Simulation summary

When the (1 0 0) facet of intermetallic TaNb2Ru5 (Pbam) (8.1 Å thick film) is calculated with LDA (remark: doubtful: it includes the strain energy of another functional's geometry), the E_surf is 3.39 J/m^2.

We ran TM on Ga substituting for Ta (site 2 of 2) in 4Hb-TaSe2 (P63/mmc) (1 in 12) and found that its density of electronic states g(E) within roughly 0.4 eV on either side of the Fermi level is 0.537 states/eV per atom.

When the neutral copper vacancy (V_Cu) in intermetallic YPt2Cu (P4/mmm) (32 atoms per supercell, pure elements as reference) is calculated with SG4 (remark: doubtful: it includes the strain energy of another functional's geometry), the E_form is 1.12 eV.

When intermetallic ZrTi2Ir (Ama2) is calculated with vdW-DF3-opt2 (remark: doubtful: it includes the strain energy of another functional's geometry), the ΔE_mix vs. Pm-3n Ti3Ir and Pm-3n Zr3Ir is 40.53 meV per atom.

We ran GGA-PBEsol on mercury on the aluminum site (Hg_Al) in nickel aluminum oxide (I41/amd) (sublattice concentration 1/8) and found that its lattice parameter a is 5.791 Å, its length of lattice vector c is 8.197 Å, its doped-site bond distance d_avg, averaged over the 6 nearest neighbours is 2.256 Å and its atomic volume change ΔΩ/Ω_0 is 4.505 %.

When Zn2Hg3Se2Te3 (Cm) is calculated with GGA-PBEsol, the frequency of the lowest Γ-point optical mode (negative values denote imaginary frequencies) is 21.06 1/cm.

When a neutral oxygen interstitial defect (O_i) in ordered Si0.5Sn0.5 (Pmm2) (24-atom host supercell, Si-rich regime) is calculated with r2SCAN+rVV10, the E_form is -3.54 eV.

When a neutral vanadium interstitial in VMo3S6Se2 (Cm) (supercell size: 24 atoms) is calculated with r2SCAN+D3(BJ), the spin polarization near the Fermi level is 13.67 %, the net spin magnetisation per cell is 2.795 Bohr magnetons and the maximum local spin moment is 2.160 Bohr magnetons.

We ran optPBE-vdW on Mn substituting for Pt in Pt3Al (Pm-3m) (1 in 24) and found that its density of electronic states g(E) within roughly 0.4 eV on either side of the Fermi level is 0.552 states/eV per atom, its spin polarization near the Fermi level is 9.79 %, its net spin magnetisation per cell is 4.126 Bohr magnetons and its maximum local spin moment is 3.505 Bohr magnetons.

We ran HSE06 on intermetallic MgSc2Hf (P4/mmm) (remark: doubtful: it includes the strain energy of another functional's geometry) and found that its formation energy per atom is -0.04 eV per atom.

We ran r²SCAN on the (110) surface of Nb5Mo4Co (P4/mmm) (6.8 Å film) and found that its avg. NN distance r_NN is 2.684 Å, its vertical distance between the film's topmost and bottommost nuclei is 4.534 Å and its closest atom–atom distance is 2.516 Å.

We ran r²SCAN on the (1 1 0) facet of intermetallic MgNi2Al (Fm-3m) (4.1 Å thick film) and found that its E_surf is 1.39 J/m^2.

When the (11-20) surface of Hf4BiAsP2 (P-6m2) (3.7 Å film) is calculated with HSE06, the electron work function is 4.51 eV.

We ran PET-OMat-S (machine-learned potential) on VCrMnSi (vanadium chromium manganese silicide) (F-43m) and found that its formation energy per atom is -0.41 eV per atom.

When a neutral manganese-on-cobalt antisite (Mn_Co) in intermetallic HfNbMnCo (F-43m) (32 atoms per supercell, pure elements as reference) is calculated with r²SCAN, the E_form is 0.45 eV.

We ran GGA-PBEsol on InAg2BS4 (I-4) and found that its incompressibility is 79 GPa.

We ran LDA on the (0 1 0) facet of Zr2ZnSi (zirconium zinc silicide) (Amm2) (7.6 Å thick film) (remark: doubtful: it includes the strain energy of another functional's geometry) and found that its E_surf is 2.34 J/m^2.

We ran MACE-MPA-0 (machine-learned potential) on intermetallic Zr3CoAl3Sn2 (P-62m) and found that its C44 is 80.34 GPa, its Poisson's ratio from the Hill-averaged bulk and shear moduli is 0.278, its longitudinal sound speed in the polycrystalline material is 5.155 km/s, its v_t (polycrystal) is 2.861 km/s and its Debye temperature from elastic constants is 355.9 K.

We ran PBEsol+DMFT on intermetallic Fe3Sn (P63/mmc) and found that its largest paramagnetic-state d-shell local moment at long times is 1.651 Bohr magnetons and its largest instantaneous d-shell magnetic moment is 2.251 Bohr magnetons.

As measured, bulk Ca2Sn (PbCl2 type, Pnma) has a band gap of 0.9 eV. When the (1 1 1) facet of cubic dicalcium stannide (Fm-3m) (8.6 Å thick film) is calculated with HSE06, the calculated band gap is 1.24 eV.

When the (1 1 0) facet of Zr8N3O2 (C2/m) (5.5 Å thick film) is calculated with r2SCAN+D3(BJ)-ATM, the density of electronic states g(E) within roughly 0.2 eV on either side of the Fermi level is 0.751 states/eV per atom.

We ran r²SCAN on the (10-10) surface of Pb3SnS4 (R-3m) (6.0 Å film) and found that its CBM depth below vacuum is 4.19 eV.

When La2SeF2Cl2 (R-3m) is calculated with r2SCAN+rVV10 (remark: doubtful: it includes the strain energy of another functional's geometry), the formation energy per atom is -3.40 eV per atom.

We ran r2SCAN+rVV10 on ordered PbS0.25Se0.75 (Pmm2) and found that its lattice parameter a is 4.302 Å, its length of lattice vector b is 8.606 Å and its length of lattice vector c is 6.120 Å.

We ran GGA-PBEsol on a neutral Cu interstitial in Cd5STe4 (Cm) (30-atom cell, from the pure elements) and found that its E_form is 1.51 eV.

We ran rev-vdW-DF2 on a neutral rhodium-on-platinum antisite (Rh_Pt) in intermetallic Mg5Rh2Pt (Pbam) (32 atoms per supercell, pure elements as reference) (remark: doubtful: it includes the strain energy of another functional's geometry) and found that its E_form is 0.77 eV.

When the (010) surface of CsK2Cl3 (Immm) (6.6 Å film) is calculated with vdW-DF-C09, the ionization potential is 5.65 eV.

When PtPd2Ge4 (R-3m) is calculated with GGA-PBEsol, the V/N is 17.3 A^3/atom.

We ran GGA-PBEsol on the (10-10) facet of GaMo2C MAX phase (P63/mmc) (7.9 Å thick film) and found that its electron work function is 4.34 eV.

We ran r²SCAN on silicon on the antimony site (Si_Sb) (next to 1 Au, 2 Pt and 1 Sb) in Pt3AuSb8 (platinum gold antimonide) (R-3) (sublattice concentration 1/16) and found that its substitution energy is 0.29 eV.

When the (1 1 0) facet of NiTeO4 (Imma) (4.3 Å thick film) is calculated with HSE06 (remark: not the ground state), the E_surf is 0.72 J/m^2.

We ran r²SCAN on the neutral copper vacancy (V_Cu) in stannite HgCu2GeTe4 (I-42m) (supercell size: 32 atoms) and found that its calculated electronic gap between occupied and empty levels is 0.000 eV.